Calculated properties

crystal; space group; case; method; WF [eV]
(10-10)-oriented hexagonal Ga3PtNb2 surface; P63/mmc; thickness t = 13.4 Å; r2SCAN; 4.10
kotulskite (PdTe); P63/mmc; (11-20) surface plane, thickness t = 6.2 Å; PBEsol; 4.68
(110)-oriented orthorhombic HgCu2GeSe2Te2 surface; Fmm2; thickness t = 14.9 Å; r2SCAN; 4.78
(100)-oriented tetragonal CuMoTi6 surface; I4/mmm; thickness t = 10.7 Å; r2SCAN; 4.11